First-principles data

HSE06 run on KLiCdTe2 [I-4m2] finished: computed band-gap energy = 2.2 eV
r2SCAN run on La2ZrAl3 [P6_3/mmc] finished: enthalpy of formation = -0.4 eV per atom
HSE06 run on HoAlO3 [Pnma] finished: crystallographic density D_x = 7.94 g/cm^3, energy relative to the most stable decomposition products = 3 meV per atom
r2SCAN run on Mn2Zr6N7 [P4/mmm] finished: enthalpy of formation = -1.6 eV per atom